Simulation summary

Compound  Space group  System  Method  ΔE_f [eV per atom]
Co3Ni2Pt  #2  -  DFT (r2SCAN)  -0.03
LaAgPb2  #123  -  DFT (r2SCAN)  -0.43
Rb3GdHf2O4N2  #12  -  DFT (r2SCAN)  -2.29
K2TaNbO6  P4/mmm  -  hybrid DFT (HSE06)  -2.66
Cr4Co2IrPt  #59  -  DFT-LDA  -0.12
Sr8Au2Se7  R-3m  -  r2SCAN+rVV10  -2.03
Sr3B2N4  #221  -  DFT (r2SCAN)  -1.28
CsZr3CoP2Se2  #156  no spin  DFT (r2SCAN)  -1.43
MgGa2Se4 (magnesium gallium selenide)  #166  -  HSE06+D3  -0.92
Nb2SiP3  #115  -  DFT (r2SCAN)  -0.70
MnHf2N4  #227  -  DFT (r2SCAN)  -1.10
Ca3Pd15Bi2  P63/mmc  -  BEEF-vdW  -0.44
SrZrW2N6  #15  -  hybrid DFT (HSE06)  -0.91
Ti6TaSnO  #31  -  DFT (r2SCAN)  -0.74
Ag2Ta2O7  #227  -  DFT (r2SCAN)  -1.97
CsTa18Nb4S4  P4/mmm  -  DFT (r2SCAN)  -0.39
Sr8Sn8HF31  P1  -  r2SCAN+rVV10  -3.29
Ni(HCO3)2  #14  -  r2SCAN+U  -1.37
W2TeSe3  #160  -  DFT (r2SCAN)  -0.47
Cs4VMo3(SO4)8  #147  -  r2SCAN+U  -1.90
Mn2GeSi4O12  #2  -  r2SCAN+U+rVV10  -2.65
ScMgZrNb2Al5  #166  -  DFT (r2SCAN)  -0.40
Ti3Te2O12  P-3  -  DFT (r2SCAN)  -2.11
Ga4O5F2  #12  -  r2SCAN+rVV10  -2.28
CaNdNiTaO6  #7  -  r2SCAN+U  -3.09
Cd(NH3)2F2  C2/m  -  r2SCAN+D4  -0.99
OsSi2P4  #1  -  DFT (r2SCAN)  -0.41
LiPO3NH3  #146  -  DFT (r2SCAN)  -1.54
PrO(NO3)  #190  -  DFT (r2SCAN)  -1.73
PbTcO3  #167  -  DFT (r2SCAN)  -1.50
Ac2Te3O12  #15  -  hybrid DFT (HSE06)  -1.70
W2Ge3Si  #99  -  DFT (r2SCAN)  0.03